Crystal & Space group & Theory & Result \\
\hline
RhCuZnGa & Pmmm & DFT-r2SCAN & zinc electric field gradient (V$_{zz}$) 3.61 ×10²¹ V/m²; zinc electric field gradient (EFG) asymmetry parameter 0.40; magnitude of C$_Q$(Zn) 10.6 MHz; highest NQR transition frequency for Zn 3.10 MHz; gallium electric field gradient (V$_{zz}$) 4.56 ×10²¹ V/m²; gallium electric field gradient (EFG) asymmetry parameter 0.39 \\
Zn$_2$PdSr$_2$ & C2/m & DFT-r2SCAN & palladium electric field gradient (V$_{zz}$) -4.67 ×10²¹ V/m²; palladium electric field gradient (EFG) asymmetry parameter 0.52; magnitude of C$_Q$(Pd) 74.5 MHz; highest NQR transition frequency for Pd 21.3 MHz \\
La5Cu2Au5 & C2/m & DFT-r2SCAN & copper electric field gradient (V$_{zz}$) 6.87 ×10²¹ V/m²; copper electric field gradient (EFG) asymmetry parameter 0.44; magnitude of C$_Q$(Cu) 36.6 MHz; highest NQR transition frequency for Cu 18.8 MHz \\
SnZr$_5$Sb$_2$ & I4/mcm & DFT-r2SCAN & tin electric field gradient (V$_{zz}$) 14.4 ×10²¹ V/m²; tin electric field gradient (EFG) asymmetry parameter 0.00; antimony electric field gradient (V$_{zz}$) 13.2 ×10²¹ V/m²; antimony electric field gradient (EFG) asymmetry parameter 0.68; magnitude of C$_Q$(Sb) 173 MHz; highest NQR transition frequency for Sb 48.3 MHz \\
Sc4Co7Si6 & Im-3m & DFT-r2SCAN & scandium electric field gradient (V$_{zz}$) 5.55 ×10²¹ V/m²; scandium electric field gradient (EFG) asymmetry parameter 0.01; magnitude of C$_Q$(Sc) 29.5 MHz; highest NQR transition frequency for Sc 6.33 MHz; silicon electric field gradient (V$_{zz}$) 1.74 ×10²¹ V/m²; silicon electric field gradient (EFG) asymmetry parameter 0.00 \\
GaCu$_2$Mg$_3$Y$_3$ & P$\bar{6}$2m & DFT-r2SCAN & copper electric field gradient (V$_{zz}$) 2.88 ×10²¹ V/m²; copper electric field gradient (EFG) asymmetry parameter 0.00; magnitude of C$_Q$(Cu) 15.3 MHz; highest NQR transition frequency for Cu 7.66 MHz \\
PtNi$_4$Ti & F$\bar{4}$3m & DFT-r2SCAN & titanium electric field gradient (V$_{zz}$) 0.00 ×10²¹ V/m²; nickel electric field gradient (V$_{zz}$) 0.80 ×10²¹ V/m²; nickel electric field gradient (EFG) asymmetry parameter 0.00; magnitude of C$_Q$(Ni) 3.13 MHz; highest NQR transition frequency for Ni 1.56 MHz; platinum electric field gradient (V$_{zz}$) 0.00 ×10²¹ V/m² \\
C2H6F3NOSi & P21/c & r2SCAN+rVV10 & oxygen electric field gradient (V$_{zz}$) 21.9 ×10²¹ V/m²; oxygen electric field gradient (EFG) asymmetry parameter 0.39; magnitude of C$_Q$(O) 13.6 MHz; highest NQR transition frequency for O 3.96 MHz \\
Pd$_2$CoSc$_4$ & R$\bar{3}$m & DFT-r2SCAN & cobalt electric field gradient (V$_{zz}$) 1.07 ×10²¹ V/m²; cobalt electric field gradient (EFG) asymmetry parameter 0.20; magnitude of C$_Q$(Co) 10.9 MHz; highest NQR transition frequency for Co 2.32 MHz; palladium electric field gradient (V$_{zz}$) -1.92 ×10²¹ V/m²; palladium electric field gradient (EFG) asymmetry parameter 0.07 \\
AlAtBr6 & P21 & r2SCAN+rVV10 & aluminum electric field gradient (V$_{zz}$) -1.68 ×10²¹ V/m²; aluminum electric field gradient (EFG) asymmetry parameter 0.73; magnitude of C$_Q$(Al) 5.97 MHz; highest NQR transition frequency for Al 1.65 MHz; astatine electric field gradient (V$_{zz}$) -357 ×10²¹ V/m²; astatine electric field gradient (EFG) asymmetry parameter 0.07 \\
Ti$_4$FeMgO$_{10}$ & Amm2 & r2SCAN+U & magnesium electric field gradient (V$_{zz}$) -0.157 ×10²¹ V/m²; magnesium electric field gradient (EFG) asymmetry parameter 0.09; magnitude of C$_Q$(Mg) 0.755 MHz; highest NQR transition frequency for Mg 0.226 MHz; iron electric field gradient (V$_{zz}$) 18.6 ×10²¹ V/m²; iron electric field gradient (EFG) asymmetry parameter 0.20 \\
MnC2O4·2H2O & C2/c & r2SCAN+U+rVV10 & manganese electric field gradient (V$_{zz}$) 4.34 ×10²¹ V/m²; manganese electric field gradient (EFG) asymmetry parameter 0.74; magnitude of C$_Q$(Mn) 34.7 MHz; highest NQR transition frequency for Mn 9.57 MHz; carbon electric field gradient (V$_{zz}$) 3.62 ×10²¹ V/m²; carbon electric field gradient (EFG) asymmetry parameter 0.29 \\
Zn$_2$Co$_3$ & R$\bar{3}$m & DFT-r2SCAN & zinc electric field gradient (V$_{zz}$) -3.89 ×10²¹ V/m²; zinc electric field gradient (EFG) asymmetry parameter 0.00; magnitude of C$_Q$(Zn) 11.5 MHz; highest NQR transition frequency for Zn 3.44 MHz \\
Al$_3$Fe$_4$Mo & P4/mmm & DFT-r2SCAN & molybdenum electric field gradient (V$_{zz}$) -3.54 ×10²¹ V/m²; molybdenum electric field gradient (EFG) asymmetry parameter 0.04; magnitude of C$_Q$(Mo) 1.88 MHz; highest NQR transition frequency for Mo 0.564 MHz; iron electric field gradient (V$_{zz}$) -2.08 ×10²¹ V/m²; iron electric field gradient (EFG) asymmetry parameter 0.81 \\
C$_4$H$_7$ClN$_2$Na$_2$O$_4$S & Imma & r2SCAN+rVV10 & chlorine electric field gradient (V$_{zz}$) 2.03 ×10²¹ V/m²; chlorine electric field gradient (EFG) asymmetry parameter 0.10; magnitude of C$_Q$(Cl) 4.02 MHz; highest NQR transition frequency for Cl 2.01 MHz \\
MnAcCsSe$_3$ & Cmcm & r2SCAN+rVV10 & cesium electric field gradient (V$_{zz}$) -1.64 ×10²¹ V/m²; cesium electric field gradient (EFG) asymmetry parameter 0.84; magnitude of C$_Q$(Cs) 0.136 MHz; highest NQR transition frequency for Cs 0.027 MHz; manganese electric field gradient (V$_{zz}$) -4.20 ×10²¹ V/m²; manganese electric field gradient (EFG) asymmetry parameter 0.27 \\